Calculated properties

At the PET-MAD-S 1.6 (machine-learned potential) level, NbTaTi₂Si₈ (Pm) shows an isotropic shear modulus μ (Hill approximation) of 96.31 GPa, a VRH-averaged elastic modulus E of 235.3 GPa, a highest zone-center phonon frequency of the computed cell of 453.6 cm-1, a mixing energy relative to TiNbSi₄ and TiTaSi₄ in the P21/m structure of -0.444 meV atom⁻¹, a polycrystalline Poisson's ratio ν (Hill average) of 0.222 and a polycrystalline longitudinal sound velocity of 6.863 km s⁻¹.

At the GGA-PBEsol level, a (010)-oriented surface of GeSc₂Se₂Te₂ (Imm2) (t_film = 5.7 Å) shows an ionization potential of 5.01 eV.

At the GGA-PBEsol level, Cu5AuSn2 (Amm2) shows a D(E) averaged from about 0.4 eV below to about 0.4 eV above EF of 0.269 states/eV per atom.

According to LDA (VWN), a two-dimensional crystal of NbOSe (P6₃mc) (layer count 1) has a D(E) averaged from about 0.2 eV below to about 0.2 eV above EF of 1.216 states/eV per atom.

According to GGA-PBE, a (100)-oriented surface of LaSbTe (P4/nmm) (t_film = 6.6 Å) (remark: doubtful) has a D(E) averaged from about 0.2 eV below to about 0.2 eV above EF of 0.847 states/eV per atom.

At the r2SCAN meta-GGA level, a two-dimensional crystal of diantimony trisulfide (Sb₂S₃) (R-3m) (layer count 1) shows a CBM depth below vacuum of 4.99 eV.

At the GGA-PBEsol level, the (100) surface of Ag2SnTe3 (Imm2) (4.6 Å film) shows an ionization potential of 4.82 eV.

According to r2SCAN meta-GGA, a sheet of WSSe (P-3m1) (3 layers) (remark: doubtful) has an ionization potential of 5.42 eV.